Computed values

crystal & system & functional & remark & result \\
\hline
aqueous silicon–hydrogen bond oxidation in the Si(SiH$_3$)F$_2$–H cluster model of Si with ClO⁻ as the oxidant & 3 additional explicit water molecules, 1 M etchant, stepwise oxidation & ωB97M-V/C-PCM//B3LYP-D4 & this method missed its lab check; no saddle was found, so a constrained structure stands in for it & Gibbs energy of the first transition state relative to the separated reactants (Si-O forms, 25 °C) 29.8 kJ/mol \\
H$_2$O$_2$-induced oxidation in water of the In–Sb linkage in an InCl$_2$(H$_2$O)–SbH$_2$ cluster representing InSb & 3 additional explicit water molecules, 1 M etchant, stepwise oxidation & LC-ωPBE-D3(BJ)/SMD//B3LYP-D4 & this method missed its lab check; includes the metal's uptake of water; the metal may hold too few waters & Gibbs energy of the first transition state relative to the separated reactants (In-O forms and 2 H transfers, 25 °C) 63.6 kJ/mol; Gibbs energy of the intermediate relative to the separated reactants (with the bond whole and a new group other than water on the metal, 25 °C) 37.9 kJ/mol; Gibbs energy of the second transition state relative to the separated reactants (Sb-O forms, In-Sb breaks and O-O breaks, 25 °C) 141.0 kJ/mol \\
the aqueous cleavage of the Si-Br bond of Si(SiH3)3-Br (a cluster model of silicon after a halogen's etch) by acid hydrolysis with H3O⁺ & 1 further explicit water, etchant at 1 mol/L, associative path & PBE0-D3(BJ)/SMD//B3LYP-D4 & this method missed its lab check; no saddle was found, so a constrained structure stands in for it; with so few waters the separated reactants lie too high, so the etchant seems too reactive & Gibbs energy of the first transition state relative to the separated reactants (Si-O forms, 25 °C) 87.0 kJ/mol; Gibbs energy of the second transition state relative to the separated reactants (Si-Br breaks, 25 °C) 123.1 kJ/mol \\
Sn–O bond cleavage in Sn(CH$_3$)$_2$(OH)-OSn(OH)$_2$CH$_3$ (tin-oxo photoresist cluster model) by HCl in aqueous solution & route starting with metal binding of the new group, in 1 M pre-associated etchant with 3 extra explicit solvent waters & ωB97M-V/C-PCM//B3LYP-D4 & this method missed its lab check; the vibrations don't confirm a saddle; includes the metal's uptake of water; the metal may hold too few waters; forms with a further bridge, which can be much lower, were left out & Gibbs energy of the first transition state relative to the separated reactants (Sn-Cl forms, 25 °C) -42.8 kJ/mol \\
Si–O bond cleavage in SiH(OSiH$_3$)$_2$–OSiH$_3$ (HSQ cluster model) by HF$_2$⁻ in aqueous solution & microsolvated by 3 extra waters, 1 mol/L etchant, associative route & ωB97M-V/SMD//B3LYP-D4 & this method missed its lab check; no saddle was found, so a constrained structure stands in for it & Gibbs energy of the first transition state relative to the separated reactants (Si-F forms, 25 °C) 41.3 kJ/mol \\
cleavage of the Si–Sn bond by aqueous HF$_2$⁻ in the SiH$_2$(OH)-SnH$_3$ cluster model of SiGeSn & microsolvated by 3 extra waters, 1 mol/L etchant, associative route & DLPNO-CCSD(T)/CBS//B3LYP-D4 plus ωB97M-V/SMD solvation & this method missed its lab check; no saddle was found, so a constrained structure stands in for it & Gibbs energy of the first transition state relative to the separated reactants (Si-F forms, 25 °C) 46.6 kJ/mol \\
SiH(SiH$_3$)F-SiH$_3$ + CH3CO3H + HF in water, oxidation at the Si-Si bond (cluster model of silicon) & nonconcerted oxidation, 3 additional explicit H₂O, 1 M preformed etchant complex & ωB97M-V/SMD//B3LYP-D4 & this method missed its lab check; in ωB97M-V/SMD it lies below a neighboring minimum, so is no barrier from that side & Gibbs energy of the first transition state relative to the separated reactants (Si-O forms and H transfer, 25 °C) 38.2 kJ/mol \\
Si-Si bond cleavage in SiHF$_2$-SiH$_3$ (a cluster model of silicon) by NH$_2$O⁻ in aqueous solution & microsolvated by 3 extra waters, 1 mol/L etchant, associative route & LC-ωPBE-D3(BJ)/SMD//B3LYP-D4 & this method missed its lab check; no saddle was found, so a constrained structure stands in for it & Gibbs energy of the first transition state relative to the separated reactants (Si-O forms, 25 °C) 25.3 kJ/mol \\
reaction of F⁻ and NH$_4$⁺ with Ge(GeH$_3$)$_3$-GeH$_3$ in water breaking the Ge-Ge bond (cluster model of Ge) & 3 extra explicit H2O, [preassociated etchant] = 1 M, direct route, no adduct & PBE0-D3(BJ)/SMD//B3LYP-D4 & this method missed its lab check; no saddle was found, so a constrained structure stands in for it & Gibbs energy of the first transition state relative to the separated reactants (Ge-F forms and Ge-Ge breaks, 25 °C) 157.9 kJ/mol \\
Si–O bond cleavage in SiH$_3$-OH via acid hydrolysis with H$_3$O⁺ in water & microsolvated by 3 extra waters, 1 mol/L etchant, associative route & ωB97M-V/SMD//B3LYP-D4 & this method missed its lab check; in ωB97M-V/SMD it lies below a neighboring minimum, so is no barrier from that side; probably too high, as the hydronium must stay beside the bond & Gibbs energy of the first transition state relative to the separated reactants (Si-O forms and H transfer, 25 °C) 38.6 kJ/mol; Gibbs energy of the second transition state relative to the separated reactants (Si-O breaks and H transfer, 25 °C) 44.8 kJ/mol \\
Si-Si bond cleavage in SiH(SiH$_3$)F-SiH$_3$ (a cluster model of silicon) by NH$_2$O⁻ in aqueous solution & microsolvated by 3 extra waters, 1 mol/L etchant, associative route & LC-ωPBE-D3(BJ)/SMD//B3LYP-D4 & this method missed its lab check; no saddle was found, so a constrained structure stands in for it & Gibbs energy of the first transition state relative to the separated reactants (Si-O forms, 25 °C) 29.3 kJ/mol; Gibbs energy of the second transition state relative to the separated reactants (Si-Si breaks, 25 °C) 31.2 kJ/mol \\
reaction in which HCl cleaves the Ti–N bond of Ti(OH)$_3$-NH$_2$, a model fragment of an oxidised titanium nitride surface, in an aqueous medium & route starting with metal binding of the new group, in 1 M pre-associated etchant with 3 extra explicit solvent waters & ωB97M-V/SMD//B3LYP-D4 & this method missed its lab check; includes the metal's uptake of water; the metal may hold too few waters & Gibbs energy of the first transition state relative to the separated reactants (Ti-Cl forms, 25 °C) -36.1 kJ/mol; Gibbs energy of the intermediate relative to the separated reactants (with the bond whole and a new group other than water on the metal, 25 °C) -49.7 kJ/mol; Gibbs energy of the second transition state relative to the separated reactants (Ti-N breaks, 25 °C) -13.4 kJ/mol \\
neutral aqueous hydrolysis of SiH(GeH$_3$)$_2$–OH (a cluster mimicking SiGe) at the Si–O bond & microsolvated by 3 additional waters, in pure water, associative channel & ωB97M-V/SMD//B3LYP-D4 & this method missed its lab check; in ωB97M-V/SMD it lies below a neighboring minimum, so is no barrier from that side & Gibbs energy of the first transition state relative to the separated reactants (Si-O forms and 2 H transfers, 25 °C) 83.4 kJ/mol; Gibbs energy of the second transition state relative to the separated reactants (Si-O breaks and 2 H transfers, 25 °C) 85.2 kJ/mol \\
aqueous-phase Si–H hydrolysis by H2O in the SiH(SiH$_3$)(OH)-H cluster model of Si & microsolvated by 3 additional waters, in pure water, associative channel & PBE0-D3(BJ)/SMD//B3LYP-D4 & this method missed its lab check; in ωB97M-V/SMD it lies below a neighboring minimum, so is no barrier from that side & Gibbs energy of the first transition state relative to the separated reactants (Si-O forms and 2 H transfers, 25 °C) 79.4 kJ/mol \\
HO$_2$⁻-mediated cleavage of the Si-N bond of the silicon nitride cluster model Si(NH$_2$)F$_2$-N(SiH$_3$)$_2$ in water, the O-O bond of HO$_2$⁻ staying intact & microsolvated by 3 extra waters, 1 mol/L etchant, associative route & r²SCAN-D4/SMD//B3LYP-D4 & this method missed its lab check; no saddle was found, so a constrained structure stands in for it & Gibbs energy of the first transition state relative to the separated reactants (Si-O forms, 25 °C) 23.8 kJ/mol \\
the aqueous cleavage of the Mo-O bond of MoO2(OH)-OMoO2OH (a cluster model of MoO3) by H3PO4 & 3 further explicit waters, etchant at 1 mol/L, a path on which the metal first binds the new group & ωB97M-V/C-PCM//B3LYP-D4 & this method missed its lab check; includes the metal's uptake of water; the metal may hold too few waters; forms with a further bridge, which can be much lower, were left out & Gibbs energy of the first transition state relative to the separated reactants (Mo-O forms and H transfer, 25 °C) 4.9 kJ/mol; Gibbs energy of the intermediate relative to the separated reactants (with the bond whole and a new group other than water on the metal, 25 °C) -42.4 kJ/mol; Gibbs energy of the second transition state relative to the separated reactants (Mo-O breaks, 25 °C) 1.0 kJ/mol; Gibbs energy of the product complex relative to the separated reactants (25 °C) -20.5 kJ/mol \\
breaking of the V-O bond in a cluster model of V$_2$O$_5$, VO(OH)$_2$-OVO(OH)$_2$, on reaction with HCl in the aqueous phase & route starting with metal binding of the new group, in 1 M pre-associated etchant with 3 extra explicit solvent waters & r²SCAN-D4/SMD//B3LYP-D4 & this method missed its lab check; includes the metal's uptake of water; the metal may hold too few waters; forms with a further bridge, which can be much lower, were left out & Gibbs energy of the first transition state relative to the separated reactants (V-Cl forms, 25 °C) 41.7 kJ/mol; Gibbs energy of the first intermediate relative to the separated reactants (with the bond whole and a new group other than water on the metal, 25 °C) -4.9 kJ/mol; Gibbs energy of the second transition state relative to the separated reactants (H transfer, 25 °C) 37.0 kJ/mol; Gibbs energy of the second intermediate relative to the separated reactants (with the bond whole and a new group other than water on the metal, 25 °C) 37.3 kJ/mol; Gibbs energy of the third transition state relative to the separated reactants (V-O breaks, 25 °C) 50.9 kJ/mol \\
Si–N scission of a water-solvated silicon nitride cluster (SiF$_3$-NHSiF$_3$) by HF in combination with the H$_3$O⁺ cation & explicit solvation by 3 extra waters, 1 molar etchant in preassociated form, associative channel & LC-ωPBE-D3(BJ)/SMD//B3LYP-D4 & this method missed its lab check; in ωB97M-V/SMD it lies below a neighboring minimum, so is no barrier from that side & Gibbs energy of the first transition state relative to the separated reactants (Si-F forms and H transfer, 25 °C) 30.2 kJ/mol \\
hydrolysis of the Si-Si bond in Si(OH)$_3$-SiH(SiH$_3$)$_2$ (a cluster model of silicon) in aqueous solution & microsolvated by 3 additional waters, in pure water, associative channel & r²SCAN-D4/SMD//B3LYP-D4 & this method missed its lab check; in ωB97M-V/SMD it lies below a neighboring minimum, so is no barrier from that side & Gibbs energy of the first transition state relative to the separated reactants (Si-O forms, 25 °C) 53.5 kJ/mol; Gibbs energy of the third transition state relative to the separated reactants (H transfer, 25 °C) 28.4 kJ/mol \\
breaking of the silicon-hydrogen bond in Si(SiH$_3$)(SnH$_3$)(OH)-H (a molecular model of SiGeSn) by the F⁻ ion in water & microsolvated by 3 extra waters, 1 mol/L etchant, associative route & LC-ωPBE-D3(BJ)/SMD//B3LYP-D4 & this method missed its lab check; no saddle was found, so a constrained structure stands in for it & Gibbs energy of the first transition state relative to the separated reactants (Si-F forms, 25 °C) 42.5 kJ/mol \\
aqueous reaction Si(NH$_2$)F$_2$-N(SiH$_3$)$_2$ + F⁻ + NH$_4$⁺ (Si–N cleavage, silicon nitride cluster model) & explicit solvation by 3 extra waters, 1 molar etchant in preassociated form, associative channel & ωB97M-V/SMD//B3LYP-D4 & this method missed its lab check; the vibrations don't confirm a saddle & Gibbs energy of the first transition state relative to the separated reactants (Si-F forms, 25 °C) 30.4 kJ/mol \\
oxidation of the Si-Si bond of SiH(SiH$_3$)F-SiH$_3$ (Si cluster model) by H$_2$O$_2$(aq) with F⁻(aq) & nonconcerted oxidation, 3 additional explicit H₂O, 1 M preformed etchant complex & ωB97M-V/SMD//B3LYP-D4 & this method missed its lab check; no saddle was found, so a constrained structure stands in for it & Gibbs energy of the first transition state relative to the separated reactants (Si-O forms and H transfer, 25 °C) 37.5 kJ/mol \\
H$_3$O⁺-assisted hydrolysis of GeH(SiH$_3$)$_2$–OH (a cluster mimicking SiGe) at the Ge–O bond in water & microsolvated by 3 extra waters, 1 mol/L etchant, associative route & ωB97M-V/SMD//B3LYP-D4 & this method missed its lab check; in ωB97M-V/SMD it lies below a neighboring minimum, so is no barrier from that side & Gibbs energy of the first transition state relative to the separated reactants (Ge-O forms and H transfer, 25 °C) 20.5 kJ/mol \\
Ge–Ge bond oxidation in Ge(GeH$_3$)(OH)$_2$-GeH$_3$ (a germanium cluster model) by H$_2$SO$_5$ in aqueous solution & nonconcerted oxidation, 3 additional explicit H₂O, 1 M preformed etchant complex & ωB97M-V/C-PCM//B3LYP-D4 & this method missed its lab check; no saddle was found, so a constrained structure stands in for it & Gibbs energy of the first transition state relative to the separated reactants (Ge-O forms and H transfer, 25 °C) 55.1 kJ/mol \\